Formula, System, Theory, Remark, Average length of the stretching bonds [Å]
α-cristobalite SiO2(101) with 4.9 single silanols per nm², "band of the Si-O stretch of OH bonded to Ru and Si (one mode per cell) at the reacting site after the step O-Ru(C5H5)(CO)2* + H2O → O-Ru(OH)(CO)2* + CpH (earlier: RuCpEt(CO)2 binds at O-H and loses Et as C2H6), 1.6 nm² cell", DFT-PBEsol, the product may have lower forms, 1.684